First-principles data

GaAlIn2N2As2 (Pmm2), 1 + 1 superlattice / BLYP / calculated band gap: 0.00 eV
ScBiSe2Te, sheet, two layers, turned 180°, Te over a deeper Se / PBE+D3(BJ) / binding energy of the two layers: 0.377 J/m²